First-principles data

When chalcopyrite CuGaS₂ (temperature: 600, bands: hse06, carriers: electrons, doping: 19) is calculated with phonons at Γ and the response to a field (r2SCAN+rVV10), the low-frequency dielectric constant used as input to AMSET is 9.6 and the effective polar phonon energy is 41 meV.
When Pd₇Ag (100) (Fm-3m) is calculated with r2SCAN, the surface energy per unit area is 1.67 J m⁻².
When 2H-WSe₂ (P6₃/mmc) is calculated with r2SCAN+D4, the ρ is 9.09 g/cc and the E_compound − E_competing phases is -617 meV/atom. As measured, it has a density of 9 g/cm³ (hexagonal).
We ran Slack's formula on r2SCAN's elastic constants on double perovskite Ba₂ScTaO₆ (Fm-3m) and found that its lattice thermal conductivity at 300 K from the Slack model is 22.53 W/(m K).
When Mn₄RhS₈ (C2/m) is calculated with r2SCAN, the ρ is 4.22 g/cc, the E_compound − E_competing phases is 44 meV/atom and the cohesion energy is 4.03 eV/atom.
When Ag₂WSe₄ (I-42m) is calculated with an optimally tuned hybrid with spin-orbit coupling, the calculated E_gap is 1.88 eV.
We ran r2SCAN on Y₅SbSe₄ (Immm) and found that its net spin moment is 0.00 μB per atom.
We ran r2SCAN on Ta₈Mo (I4/mmm) and found that its formation energy per atom is -0.04 eV/atom.